Calculated properties

Calculations on inward migration of atomic hydrogen at the (0001) surface of ruthenium (9 H adatoms per cell (15.7 per nm²), the least tightly bound one going from its lowest-energy absorbed state up to 2.15 Å deep to the lowest-energy one 2.15–4.3 Å deep, the rest staying on the surface) with BEEF-vdW on rescaled rev-vdW-DF2 geometries (remark: not checked against measurements; not the effective barrier, as the route passes a lower minimum that would trap the atom) yield an energy of the saddle point relative to the starting site, without zero-point energy of 0.62 eV.

Calculations on the reaction O-InEt2* + O3 → O-InEt(OOOEt)* (oxidant's insertion; following O-H* + InEt3 → O-InEt2* + C2H6; the grafted In is bonded to one O and one OH of the surface) on SiO2(101) surface (α-cristobalite) bearing 4.9 OH/nm² as single silanols (periodic surface cell, 1.63 nm²) with r2SCAN+rVV10 (remark: its electronic state is in doubt) yield a TS distance between the In and O atoms that become bonded of 2.25 angstrom, a TS distance between the C and O atoms that become bonded of 2.54 angstrom, a TS bond length of the In–C bond that is cleaved of 3.02 angstrom and a lower-bound estimate of the transition structure's imaginary frequency of 122 cm-1.

With rev-vdW-DF2//r2SCAN+rVV10, we obtain for the removal of one surface atom as GeCl4(g) on initially bare Si0.5Ge0.5(100), with buckled dimers (p(2×2)), after adsorbing 6.5 Cl per nm² (1.23 nm² cell) (remark: not checked against measurements; an upper bound; one random arrangement of the alloy) a minimum removal energy over the sites sampled, any ligands coming from the surface of 6.21 eV.

Calculations on an O atom (bonded to 1 In and 2 Ga; to 2 In and 2 Ga without the defect; 3.31 Å from the defect) at an O vacancy (charge +2; the missing O was bonded to 3 Ga; nearest metals Ga at 1.6 Å, Ga at 2.1 Å, Ga at 2.7 Å, Ga at 2.7 Å and In at 3.2 Å) in amorphous InGaZnO4 (cooled at 3 K/ps) with DFT-r2SCAN (remark: such values missed their lab check; a learned potential made the glass; includes a lasting rearrangement of the glass) yield a nuclear quadrupole coupling constant C_Q of ¹⁷O of 3.42 MHz and a quadrupolar asymmetry parameter η_Q of 0.39.

Calculations on an intermediate in the gas-phase ligand-exchange reaction WO2Cl2 + BBr3 → WO2BrCl + BBr2Cl (singlet state, old and new bonds both present) with ωB97M-V//ωB97X-D3(BJ) (remark: not checked against measurements) yield a H − H(separated reactants) at 298 K of 24.7 kJ/mol.

Calculations on interstitial H near the interfaces of ZrO2 on an interfacial SiO2 layer on Si(001) (2.1 Å into a-SiO2 from interface 2 (first SiO2-ZrO2 interface), bonded to 1 O for q = +1, to 1 Zr for q = -1) with DFT-HSE06 (remark: one site in one model; this method missed its lab check; includes rebonding) yield a mass-weighted displacement ΔQ between charge states +1 and -1 of 11.4 amu^½ Å.

Calculations on chromium replacing boron (CrB) in BN (F-43m, no. 216) (charge -1, spin 2, about Cs symmetry, nucleus: Cr with 4 N at 1.84 to 1.87 Å, part of the defect and with the most spin) with DFT-HSE06 (remark: transition-metal guests' couplings missed their lab check; the orbital term is left out, and may be large) yield a smallest-magnitude principal HFCC A_ii(⁵³Cr) of 6.67 MHz, an intermediate-magnitude principal HFCC A_ii(⁵³Cr) of 11.2 MHz, a ⁵³Cr hyperfine tensor eigenvalue with the largest absolute value of 29.2 MHz and a core-polarization contribution to the ⁵³Cr isotropic hyperfine constant of 43.1 MHz.

Calculations on the gas-phase reaction Ir(iPr-amd)(CO)2 + NH3 → Ir(NH2)(CO)2 + HiPr-amd (iPr-amd: N,N'-diisopropylacetamidinato) with PBE0-D3(BJ) (remark: not checked against measurements) yield a reaction entropy change at 298 K, 1 bar of 41 J/(mol K).

Calculations on a bilayer of HfSSe (S-Hf-Se from the bottom) in AbC CbA stacking (stacking listed bottom to top, anions in uppercase) with HSE06-D3(BJ) on r2SCAN+rVV10 geometries (remark: not checked against measurements) yield a dipole potential step (upper vacuum relative to lower vacuum) of -92.7 mV.

With RPBE at r2SCAN's lattice, we obtain for the hydrogen–vacancy complex (H_i–V_O) in anatase O2Ti (I4_1/amd, no. 141) (charge +1, C2v symmetry, local vibrational mode: the 2nd highest of 2) (remark: the H fills the vacancy) a harmonic frequency calculated in the 72-atom host supercell with one k-point of 1067 cm-1.

Calculations on a random O atom in In-Ga-Zn oxide (amorphous, 5:1:3 metal atomic ratio) (without defects) with LAK with a full core hole on r2SCAN geometries (remark: such values missed their lab check; a learned potential made the glass) yield a site-averaged oxygen K-edge X-ray absorption onset for the 5 atoms bound to 2 indium and 1 zinc (taken at 0.25 Mb after 1 eV broadening and calibration to the experimental peak of ZnO) of 531.24 eV, a site-averaged oxygen K-edge X-ray absorption onset for the 10 atoms bound to 2 indium and 2 zinc (taken at 0.25 Mb after 1 eV broadening and calibration to the experimental peak of ZnO) of 531.66 eV, a site-averaged oxygen K-edge X-ray absorption onset for the 8 atoms bound to 3 indium and 1 zinc (taken at 0.25 Mb after 1 eV broadening and calibration to the experimental peak of ZnO) of 531.55 eV, an O K-edge XAS onset energy averaged over the 3 sites coordinated by 1 In, 1 Ga and 2 Zn (at a cross section of 0.25 Mb, broadened by 1 eV, aligned to the experimental ZnO peak) of 532.05 eV and a site-averaged oxygen K-edge X-ray absorption onset for the 3 atoms bound to 1 indium and 3 zinc (taken at 0.25 Mb after 1 eV broadening and calibration to the experimental peak of ZnO) of 531.73 eV.

With r2SCAN+rVV10, we obtain for the ligand transfer O* + COF2 → O-COF* + F*, which hands F to a top Al atom (originally bonded to 3 O) on a-Al2O3 surface, no adsorbates (1.11 nm^2 surface supercell) (remark: one patch of a glass that a learned potential made; the saddle covers only a later part of the step) a q_TS(Al) of the reacting atom (Bader) of 2.57 e, a q_TS(O) of the reacting atom (Bader) of -1.45 e, a q_TS(C) of the reacting atom (Bader) of 2.35 e and a q_TS(F) of the reacting atom (Bader) of -0.68 e.

Calculations on the aqueous cleavage of the Si-Ge bond of Si(OH)2-Ge on an edge of a ten-atom cage cut from silicon and capped with H, as on a (100) face, with Si elsewhere (a cluster model of SiGe) by HF2⁻ (microsolvated by 3 extra waters, 1 mol/L etchant, associative route) with ωB97M-V/SMD//B3LYP-D4 (remark: this method missed its lab check; ωB97M-V's barriers for Ge and SiGe are far above those from measured etch rates) yield a ΔG‡ at 25 °C (maximum rise in G from the reactants or any prior minimum) of 39.1 kJ/mol, a per-bond log10 TST rate (rate in s⁻¹) for 1 M etchant at T = 25 °C of 5.9 and an Eyring log(k_2/M⁻¹ s⁻¹) per bond at 25 °C and infinite dilution of 5.9.

With r2SCAN ΔSCF on r2SCAN+rVV10 geometries, we obtain for an N atom (in CH5GaN; bonded to 2 H and Ga; accepting 2 H bonds from N) of the adsorbed product of the step N-GaMe2* + NH3 → N-GaMe(NH2)* + CH4 (earlier: GaMe3 binds at N-H and loses Me as CH4) on GaN(10-10), with one NH2 on each top Ga and one H on each top N (coverage 1.01 per nm²) (remark: not checked against measurements; the product may have lower forms) a nitrogen 1s core-electron binding energy shift (ΔCEBE) from N bonded to 3 H in gaseous NH3 of -3.49 eV, an initial-state N 1s chemical shift referenced to N bonded to 3 H atoms in the free NH3 molecule of -0.64 eV and a final-state relaxation contribution to the N 1s chemical shift from nitrogen bonded to 3 hydrogen atoms in the free NH3 molecule of -2.85 eV.

Calculations on an O atom (bonded to 2 In and 1 Ga at 1.85 to 2.14 Å) in In-Ga-Zn oxide (amorphous, 2:3:1 metal atomic ratio) (quenched, defect-free, sample ID 7) with r2SCAN with semicore states (remark: such values missed their lab check; a learned potential made the glass) yield a nuclear quadrupole coupling constant C_Q of ¹⁷O of 4.30 MHz.

With HSE06 on r2SCAN geometries, we obtain for an O atom (bonded to 3 Ga; 2.53 Å from the defect) at an O vacancy holding two H (charge 0; as two H on metals; the missing O was bonded to 3 Ga; nearest metals Ga at 1.8 Å, Ga at 2.1 Å, Ga at 2.2 Å, Zn at 3.4 Å and Ga at 3.5 Å) in amorphous Ga-Zn oxide (Ga:Zn = 2:1) (remark: such values missed their lab check; a learned potential made the glass) a nuclear quadrupole coupling constant C_Q of ¹⁷O of 5.81 MHz.

Calculations on the vacancy–silicon complex (VO–SiHf) in ferroelectric orthorhombic HfO2 (charge +1, spin 1/2, on the O site with 4 Hf at a mean 2.18 Å, about C1 symmetry, nucleus: O with 4 Hf at 2.12 to 2.23 Å, 2.21 Å from the atom with the most spin) with DD-PBE0 on HSE06 geometries (remark: the electron may be partly the host's own) yield an a_iso(¹⁷O) of -13.3 MHz, an axial component of the ¹⁷O hyperfine tensor, (A∥ − A_iso)/2 of -3.92 MHz, an oxygen-17 quadrupole coupling constant (QCC) of -1.34 MHz and an atomic spin population (Voronoi partitioning) of 0.060 electrons.

With r2SCAN+rVV10, we obtain for the reaction I(g) → I(surface) on I adsorbed on clean Si(111)-2×2 (adatom and rest-atom structure), 1.3 atoms/nm² (1.53 nm^2 surface supercell) (remark: this method missed its lab check on metals; a rebuilt layer, which a real surface needn't reach) a mean reaction energy between zero coverage and this coverage of -3.19 eV.

Calculations on the aqueous cleavage of the Si-O bond of Si(SiH3)3-OH (a cluster model of silicon) by water (helped by H3PO4) (direct mechanism with no adduct intermediate, 3 additional explicit waters, etchant concentration 1 mol/L) with PBE0-D3(BJ)/SMD//B3LYP-D4 (remark: this method missed its lab check) yield a ΔG‡ at 25 °C (maximum rise in G from the reactants or any prior minimum) of 77.5 kJ/mol and a per-bond log10 TST rate (rate in s⁻¹) for 1 M etchant at T = 25 °C of -0.8.

With ωB97X-D3(BJ), we obtain for gaseous Nb(SiMe3)Cl4⁺ (doublet, rearranged, cation of: tetrachloro(trimethylsilyl)niobium) a R_Nb–Si of 3.863 angstrom and a minimum Nb-Cl distance of 2.224 angstrom.

Calculations on the fourth transition state for breaking the Ge-O bond of Ge(OH)3-OGe(OH)3 by water in aqueous solution, with Ge(OH)3-OGe(OH)3 as a cluster model of GeO2 (4 further explicit waters, in pure water, associative path; at this point: Ge-O breaks) with ωB97M-V/SMD//B3LYP-D4 yield a WBI of the Ge–O bond to the leaving group of 0.12, a net atomic charge of the germanium centre from intrinsic atomic orbitals of 1.77 e and an IAO-derived partial atomic charge on the O being displaced of -0.85 e.

With PBEsol on HSE06 geometries, we obtain for a Si dangling bond (backed by two O and one Si) with added SH (charge 0; 2.1 Å into the amorphous SiO2 from the interface; nearest its centre are S at 0.8 Å, H at 1.2 Å and Si at 1.5 Å) in a stack of SiO2 on Si(110) (remark: atoms' shifts narrowly missed their lab check; one small model of the interface) an initial-state Si 2p BE with the defect minus that without it, for one atom 1.5 Å from the defect center of 0.43 eV, an initial-state O 1s BE with the defect minus that without it, for one atom 2.2 Å from the defect center of 0.14 eV, an initial-state O 1s BE with the defect minus that without it, for one atom 2.7 Å from the defect center of 0.19 eV, an initial-state O 1s BE with the defect minus that without it, for one atom 3.0 Å from the defect center of 0.08 eV, an initial-state ΔBE(Si 2p) due to the defect (avg. of 2 atoms, 3.1 Å from defect center) of 0.12 eV and an initial-state contribution to the defect-induced O 1s binding-energy shift ΔE_B of an individual atom 3.5 Å from the defect center (algebraically 3rd highest of 3 distinct shifts at that distance) of -0.15 eV.

With PBE0-D3(BJ)//ωB97X-D3(BJ), we obtain for the reactant complex of the gas-phase ligand exchange Co(acac)2 + BCl3 → Co(acac)Cl + BCl2OC(CH3)(CHC(CH3)(O)) (quartet; acac: acetylacetonate) (remark: not checked against measurements) a H − H(separated reactants) at 298 K of -22.7 kJ/mol.

With G₀W₀@r2SCAN + r2SCAN relaxation energies, we obtain for sulfur replacing oxygen (SO) in corundum-type Ga2O3 (remark: an unsure finite-size correction; the host's gap may be too narrow; not converged with the cell's size; not checked against measurements) a (5+/4+) CTL above the VBM of 1.48 eV and a (4+/0) CTL above the VBM of 1.95 eV.

Calculations on the half-reaction [WOF4(H2O)](aq) + H⁺(aq) + e⁻ ⇌ [WF4(OH)(H2O)](aq) with ωB97M-V/SMD//B3LYP-D4 with no outer waters (remark: this method missed its lab check; the method's mean absolute error on like measurements is 0.49 V) yield a standard electrode potential relative to the standard hydrogen electrode (SHE) of -0.49 V.

Calculations on a Zn atom (bonded to 4 O; 3.51 Å from the defect) at an O vacancy (charge +2; the missing O was bonded to 4 Zn; nearest metals Zn at 1.9 Å, Zn at 2.2 Å, Zn at 2.5 Å, Zn at 2.5 Å and Zn at 3.3 Å) in amorphous In-Zn oxide (In:Zn = 1:5) with DFT-r2SCAN (remark: not checked against measurements; a learned potential made the glass; without the cell's charged background, about 0.2 eV higher per unit of positive charge; with the core hole its sign may differ) yield an initial-state Zn 1s core-level binding energy shift relative to the Zn average in the defect-free film of 0.12 eV and an initial-state chemical shift of the Zn 1s XPS binding energy from the same atom's defect-free value of -0.01 eV.

Calculations on the reaction GeH3SiH3(g) + H* → SiH3* + GeH4(g) (exchange with a surface group; the two bonds swap partners) at a surface Ge atom on (110) face of germanium capped with hydrogen atoms (periodic surface cell, 1.36 nm²) with ωB97M-V//r2SCAN+rVV10 with a CCSD(T) cluster correction (remark: not checked against measurements) yield an adsorption energy before reaction (negative if bound) of -0.28 eV, a reaction energy from separated reactants to separated products of -0.27 eV, a reaction energy ΔE, separated reactants → adsorbed products (before desorption) of -0.47 eV and an energy cost of desorbing the gaseous product from the surface of 0.20 eV.

With DFT-r2SCAN, we obtain for an In atom (bonded to 6 O; 3.59 Å from the defect) at an O vacancy (charge +2; the missing O was bonded to 3 Ga; nearest metals Ga at 1.9 Å, Ga at 2.2 Å, Ga at 2.8 Å, Ga at 3.0 Å and Ga at 3.3 Å) in amorphous In-Ga oxide (In:Ga = 1:5) (remark: such values missed their lab check, which had only other elements; a learned potential made the glass; includes a lasting rearrangement of the glass) a ¹¹⁵In quadrupole coupling C_Q (eQV_zz/h) of -223 MHz and a quadrupolar asymmetry parameter η_Q of 0.35.

Calculations on an ordered monolayer of the carboxylic acid C5H10O2 (R-COOH → RCOO* + H*, R = butyl, H* on a surface anion) on unpassivated (110) face of rutile-structured GeO2 (molecular coverage 3.74 nm⁻², 2 per periodic cell) with r2SCAN+rVV10 on rev-vdW-DF2 geometries (remark: not checked against measurements; sensitive to the slab's thickness) yield a per-molecule reaction energy ΔE_r (from the uncoated surface and gaseous reactant, ΔE_r < 0 favorable) of -2.48 eV.

With ωB97M-V/C-PCM//B3LYP-D4, we obtain for the aqueous reaction SiF3-NHSiH3 + OH⁻ (Si–N scission, SiN_x cluster model) (4 additional explicit water molecules, 1 M etchant, associative pathway, not the lowest path found) (remark: this method missed its lab check; ωB97M-V's Si-N barriers are far below those from measured etch rates) a ΔG‡ at 25 °C (maximum rise in G from the reactants or any prior minimum) of 58.3 kJ/mol.

With DFT-r2SCAN, we obtain for an O atom (bonded to 4 In; 3.60 Å from the defect) at an O vacancy (charge 0; the missing O was bonded to 4 In; nearest metals In at 1.9 Å, In at 2.2 Å, In at 2.3 Å, In at 2.7 Å and In at 3.9 Å) in In-Ga-Zn oxide (amorphous, 4:1:1 metal atomic ratio) (remark: not checked against measurements; a learned potential made the glass; with the core hole its sign may differ) an initial-state O 1s core-level binding energy shift relative to the O average in the defect-free film of -0.20 eV and an initial-state chemical shift of the O 1s XPS binding energy from the same atom's defect-free value of -0.07 eV.

Calculations on lone zirconium atom on a free-standing one-layer h-BN membrane with a 21.8° pentagon/heptagon tilt grain boundary of the N-N bonded type with rev-vdW-DF2 on r2SCAN+rVV10 geometries (remark: the same calculation in r2SCAN+rVV10 missed its lab check; the highest hop lies on one face, not in the crossing) yield an E_TS − E_free atom for penetration through the sheet of -0.80 eV and a transition-state energy for passing through the sheet, relative to an adatom on the pristine sheet of 0.29 eV.